At the Stillinger-Weber (force field) level, Cd4HgZnS6 (space group Cm) shows a lowest Γ-point phonon frequency excluding acoustic modes (imaginary reported as negative) of 70.97 1/cm.